Calculated properties

At the HSE06 hybrid DFT level, near-interfacial V_O defect with one F atom added, a-Al2O3 on a-InGaZn4O7 (5.2 Å into the amorphous Al2O3 from interface 1) (remark: one site in one model; a nearby site is lower; a lower state of another sort isn't counted; includes a wider rearrangement of the stack; a lower structure may be missing; not checked against measurements) shows a DFT reaction energy of passivation against F2 molecules, E_F at mid-gap in amorphous InGaZn4O7 (negative values exothermic) of -2.92 eV and an energy of reaction for passivation from HF with 1/2 H2 given off, Fermi energy at midgap of amorphous InGaZn4O7 (negative = exothermic) of -0.01 eV.
According to r2SCAN meta-GGA, near-interfacial V_O defect with one F atom added, a-HfO2 on a-In2O3 (1.0 Å into the amorphous HfO2 from interface 1) (remark: one site in one model; a lower structure may be missing; not checked against measurements) has a DFT reaction energy of passivation against F2 molecules, E_F at mid-gap in amorphous In2O3 (negative values exothermic) of -3.82 eV and an energy of reaction for passivation from HF with 1/2 H2 given off, Fermi energy at midgap of amorphous In2O3 (negative = exothermic) of -1.00 eV.
At the HSE06 hybrid DFT level, near-interfacial V_O defect with one F atom added, a-HfO2 on a-In3GaZn2O8 (2.0 Å into the amorphous HfO2 from interface 1) (remark: one site in one model; a lower structure may be missing; not checked against measurements) shows a DFT reaction energy of passivation against F2 molecules, E_F at mid-gap in amorphous In3GaZn2O8 (negative values exothermic) of -2.53 eV and an energy of reaction for passivation from HF with 1/2 H2 given off, Fermi energy at midgap of amorphous In3GaZn2O8 (negative = exothermic) of 0.37 eV.
At the HSE06 hybrid DFT level, defect complex V_O + 2 F near the heterointerface of an amorphous HfO2 film on amorphous InGa3Zn2O8 (1.4 Å into the amorphous InGa3Zn2O8 from interface 1) (remark: one site in one model; includes a wider rearrangement of the stack; a lower structure may be missing; not checked against measurements) shows a DFT reaction energy of passivation against F2 molecules, E_F at mid-gap in amorphous InGa3Zn2O8 (negative values exothermic) of -3.45 eV and a passivation reaction energy ΔE (reactants 2 HF, product H2, negative if exothermic), E_F at amorphous InGa3Zn2O8 midgap of 2.36 eV.
According to HISS, Sn on Ga's site with added F near the interface of amorphous Al2O3 on amorphous InGaZnO4 (0.6 Å into the amorphous InGaZnO4 from interface 1) (remark: one site in one model; not checked against measurements) has a DFT reaction energy of passivation against F2 molecules, E_F at mid-gap in amorphous InGaZnO4 (negative values exothermic) of -0.53 eV and an energy of reaction for passivation from HF with 1/2 H2 given off, Fermi energy at midgap of amorphous InGaZnO4 (negative = exothermic) of 2.51 eV.
According to HISS, an O vacancy with added 2 F near the interface of amorphous Al2O3 on bixbyite In2O3(001) (2.4 Å into the bixbyite In2O3 from interface 1) (remark: one site in one model; not checked against measurements) has a passivation reaction energy E_r w.r.t. molecular F2, with the Fermi level midway between the VBM and CBM of In2O3 in the bixbyite structure (negative values exothermic) of -4.99 eV and a passivation reaction energy (negative if exothermic) from 2 HF, releasing H2 (Fermi level at mid-gap of bixbyite In2O3) of 1.09 eV.
At the HISS level, a Si dangling bond (backed by three Si, a model of the Pb1 centre) with added F near the interface of structural model 3 of the Si(001)/SiO2 interface (1.1 Å into the Si from interface 1) (remark: one site in one model; the site was built around H, so may be tight; a lower structure may be missing; not checked against measurements) shows a passivation reaction energy ΔE_r (products minus reactants, F2 molecules as the atom reservoir, E_F at mid-gap of Si) of -4.80 eV and a reaction energy for passivation by HF with release of 1/2 H2 (E_F at Si mid-gap, negative = exothermic) of -1.76 eV.
At the HSE06 hybrid DFT level, near-interfacial V_O defect with one F atom added, a-HfO2 on a-InGaZn4O7 (1.0 Å into the amorphous HfO2 from interface 1) (remark: one site in one model; the defect moves or rebonds away from this site; a lower structure may be missing; not checked against measurements) shows a DFT reaction energy of passivation against F2 molecules, E_F at mid-gap in amorphous InGaZn4O7 (negative values exothermic) of -2.17 eV and an energy of reaction for passivation from HF with 1/2 H2 given off, Fermi energy at midgap of amorphous InGaZn4O7 (negative = exothermic) of 0.73 eV.